Calculations on Bi$_2$MnAlO$_6$ (space group P4/mmm) (at 8 GPa) with DFT-PBE yield a cell parameter a of 3.810 Å, a c-axis length of 7.524 Å, a ρ$_{calc}$ of 9.058 g/cm^3 and a mean nearest-neighbour distance of 2.041 Å.

Calculations on a two-dimensional crystal of MoSeTe with DFT-PBE yield a cell parameter a of 3.437 Å, a mean nearest-neighbour distance of 2.614 Å and a vertical height h between the lowest and highest atoms of 3.482 Å.

With DFT-PBEsol, we obtain for Ni$_6$GaAl (space group P4/mmm) (+1.5% biaxial strain in the (001) plane) a cell parameter a of 3.576 Å, a c-axis length of 6.913 Å, a ρ$_{calc}$ of 8.432 g/cm^3, a mean nearest-neighbour distance of 2.486 Å, a minimum first-shell distance around Ga of 2.488 Å and a largest Ga–ligand distance in the first coordination shell of 2.529 Å.

Calculations on Zr$_2$CN (space group P4/mmm) (+1.5% uniaxial strain along [001]) with DFT-PBEsol yield a cell parameter a of 3.255 Å, a c-axis length of 4.680 Å, a ρ$_{calc}$ of 6.980 g/cm^3, a mean nearest-neighbour distance of 2.302 Å, a minimum first-shell distance around C of 2.302 Å and a largest C–ligand distance in the first coordination shell of 2.340 Å.